Simulation summary

According to r2SCAN+rVV10, monoclinic As2O3 (P21, #4) has a theoretical density of 4.12 g/cm3, an energy above the lowest-energy combination of other phases of 11 meV per atom and an E_coh of 4.22 eV per atom. Experiment gives As2O3 (phase not stated) a density of 3.86 g/cm³ (printed as specific gravity) and a cohesive energy of 4.16 eV per atom (heats of formation).
According to r2SCAN meta-GGA, tetragonal ScHf4NbSi4 (scandium hafnium niobium silicide) (P4/m, #83) has a theoretical density of 9.04 g/cm3, an energy above the lowest-energy combination of other phases of 30 meV per atom, an E_coh of 6.28 eV per atom and a total density of states (TDOS) at E_F of 0.62 per eV per atom.
According to r2SCAN meta-GGA, monoclinic intermetallic V6W3Mo (P21/m, #11) (spin-paired calculation) has a theoretical density of 11.16 g/cm3, an E_coh of 5.83 eV per atom and a total density of states (TDOS) at E_F of 1.097 per eV per atom.
At the r2SCAN meta-GGA level, wurtzite LiBr shows a theoretical density of 2.88 g/cm3, an energy above the lowest-energy combination of other phases of -922 meV per atom and an E_coh of 3.20 eV per atom. Experiment gives LiBr (NaCl type, Fm-3m) a cohesive energy of 3.23 eV per atom. Experiment gives LiBr (rock salt, Fm-3m) a density of 3.47 g/cm³ (295 K, X-ray density).
According to optB86b-vdW, tetragonal intermetallic Ba2Tl (I4/mmm, #139) has a theoretical density of 5.90 g/cm3, an energy above the lowest-energy combination of other phases of 9 meV per atom and a total density of states (TDOS) at E_F of 0.66 per eV per atom.
At the r2SCAN meta-GGA level, gamma-TeO2 (P212121, #19) shows a theoretical density of 5.58 g/cm3, an energy above the lowest-energy combination of other phases of -64 meV per atom and an E_coh of 3.71 eV per atom. In experiments on TeO2 (P41212), the cohesive energy is 3.57 eV per atom (heats of formation). In experiments on TeO2 (paratellurite, P41212), the density is 5.99 g/cm³ (298 K).
According to r2SCAN+rVV10, monoclinic AsSeI (P21/c, #14) has a theoretical density of 5.18 g/cm3, an energy above the lowest-energy combination of other phases of -21 meV per atom and an E_coh of 2.59 eV per atom.
According to r2SCAN meta-GGA, rhombohedral HfTiC2 (hafnium titanium carbide) (R-3m, #166) has a theoretical density of 9.17 g/cm3, an energy above the lowest-energy combination of other phases of 47 meV per atom, an E_coh of 7.55 eV per atom and a total density of states (TDOS) at E_F of 0.12 per eV per atom.
At the r2SCAN meta-GGA level, Sr2MgMoO6 (Fm-3m) (no spin) shows a theoretical density of 5.29 g/cm3 and an E_coh of 5.68 eV per atom.
According to r2SCAN meta-GGA, tetragonal Ta5GaB2 (tantalum gallium boride) (I4/mcm, #140) has a theoretical density of 14.51 g/cm3, an energy above the lowest-energy combination of other phases of 19 meV per atom, an E_coh of 7.40 eV per atom and a total density of states (TDOS) at E_F of 0.41 per eV per atom.
According to r2SCAN+rVV10, half-Heusler LiMgSb (F-43m) has a theoretical density of 3.55 g/cm3, an energy above the lowest-energy combination of other phases of 213 meV per atom and an E_coh of 2.55 eV per atom.
At the r2SCAN meta-GGA level, tetragonal CaTiN2 (calcium titanium nitride) (I41/amd, #141) shows a theoretical density of 4.12 g/cm3, an energy above the lowest-energy combination of other phases of 213 meV per atom and an E_coh of 5.51 eV per atom.
At the r2SCAN meta-GGA level, monoclinic Ca4Hf4O11 (calcium hafnium oxide) (Pm, #6) shows a theoretical density of 6.86 g/cm3, an energy above the lowest-energy combination of other phases of 68 meV per atom and an E_coh of 6.89 eV per atom.
According to r2SCAN+rVV10, AgTe5 (Cmcm) has a theoretical density of 7.00 g/cm3, an energy above the lowest-energy combination of other phases of 21 meV per atom, an E_coh of 2.59 eV per atom and a total density of states (TDOS) at E_F of 0.53 per eV per atom.
At the r2SCAN meta-GGA level, V3Fe (Fm-3m) shows a theoretical density of 6.89 g/cm3, an energy above the lowest-energy combination of other phases of 23 meV per atom, an E_coh of 4.73 eV per atom and a total density of states (TDOS) at E_F of 0.66 per eV per atom.
At the r2SCAN meta-GGA level, Sr2Ni3Sn5 (Ibam) shows a theoretical density of 7.06 g/cm3, an energy above the lowest-energy combination of other phases of 37 meV per atom, an E_coh of 3.81 eV per atom and a total density of states (TDOS) at E_F of 0.42 per eV per atom.
At the r2SCAN+U level, monoclinic Ag2ZnMnO4 (silver zinc manganese oxide) (P2/m, #10) shows a theoretical density of 6.90 g/cm3 and an energy above the lowest-energy combination of other phases of -20 meV per atom.
At the r2SCAN meta-GGA level, Heusler Cu2HfAl (Fm-3m) shows a theoretical density of 9.45 g/cm3, an energy above the lowest-energy combination of other phases of 14 meV per atom, an E_coh of 4.79 eV per atom and a total density of states (TDOS) at E_F of 0.28 per eV per atom.
According to r2SCAN+rVV10, CdI2-type ZrTe2 has a theoretical density of 6.17 g/cm3, an energy above the lowest-energy combination of other phases of -73 meV per atom, an E_coh of 4.69 eV per atom and a total density of states (TDOS) at E_F of 0.20 per eV per atom. Experimentally, it has a density of 6.38 g/cm³ and a cohesive energy of 4.58 eV per atom (heats of formation).
At the r2SCAN meta-GGA level, orthorhombic MnRhSi (manganese rhodium silicide) (Pnma, #62) shows a theoretical density of 7.40 g/cm3, an energy above the lowest-energy combination of other phases of -86 meV per atom, an E_coh of 5.17 eV per atom and a total density of states (TDOS) at E_F of 0.27 per eV per atom.
At the r2SCAN meta-GGA level, YCuTe2 (P2/m) shows a theoretical density of 6.04 g/cm3, an energy above the lowest-energy combination of other phases of 25 meV per atom and an E_coh of 4.20 eV per atom.
According to r2SCAN meta-GGA, rhombohedral CaHfN2 (calcium hafnium nitride) (R-3m, #166) has a theoretical density of 7.89 g/cm3, an energy above the lowest-energy combination of other phases of -187 meV per atom and an E_coh of 6.35 eV per atom.
According to r2SCAN meta-GGA, rhombohedral Hf2Ta2C3 (hafnium tantalum carbide) (R-3m, #166) has a theoretical density of 13.73 g/cm3, an energy above the lowest-energy combination of other phases of 3 meV per atom, an E_coh of 8.27 eV per atom and a total density of states (TDOS) at E_F of 0.22 per eV per atom.
At the r2SCAN meta-GGA level, trigonal HfZr2C3 (hafnium zirconium carbide) (P-3m1, #164) shows a theoretical density of 8.53 g/cm3, an energy above the lowest-energy combination of other phases of 3 meV per atom, an E_coh of 7.79 eV per atom and a total density of states (TDOS) at E_F of 0.13 per eV per atom.
According to r2SCAN meta-GGA, La3Ge2Si2 (C2/m) has a theoretical density of 5.85 g/cm3, an energy above the lowest-energy combination of other phases of -13 meV per atom, an E_coh of 4.99 eV per atom and a total density of states (TDOS) at E_F of 0.35 per eV per atom.
At the r2SCAN meta-GGA level, orthorhombic intermetallic ThCoGa4 (Cmcm, #63) shows a theoretical density of 8.94 g/cm3, an energy above the lowest-energy combination of other phases of 9 meV per atom, an E_coh of 4.13 eV per atom and a total density of states (TDOS) at E_F of 0.40 per eV per atom.
According to r2SCAN+rVV10, CdPtSeO6 (P-31c) has a theoretical density of 7.68 g/cm3, an energy above the lowest-energy combination of other phases of 30 meV per atom and an E_coh of 3.91 eV per atom.
At the r2SCAN meta-GGA level, tetragonal intermetallic Ti4NiBi2 (I4/mcm, #140) shows a theoretical density of 8.15 g/cm3, an energy above the lowest-energy combination of other phases of -42 meV per atom, an E_coh of 4.32 eV per atom and a total density of states (TDOS) at E_F of 0.55 per eV per atom.
According to r2SCAN+U, triclinic Li2Fe2Si4O11 (P-1, #2) has a theoretical density of 3.28 g/cm3 and an energy above the lowest-energy combination of other phases of 5 meV per atom.
According to r2SCAN meta-GGA, tetragonal TiVC (titanium vanadium carbide) (I-42d, #122) has a theoretical density of 5.11 g/cm3, an energy above the lowest-energy combination of other phases of 69 meV per atom, an E_coh of 6.28 eV per atom and a total density of states (TDOS) at E_F of 0.44 per eV per atom.
According to r2SCAN meta-GGA, Ba2SrO3 (Immm) has a theoretical density of 5.71 g/cm3, an energy above the lowest-energy combination of other phases of 21 meV per atom and an E_coh of 5.20 eV per atom.
According to r2SCAN meta-GGA, orthorhombic intermetallic NdNiRu (Imma, #74) has a theoretical density of 9.76 g/cm3, an energy above the lowest-energy combination of other phases of -7 meV per atom and a total density of states (TDOS) at E_F of 0.75 per eV per atom.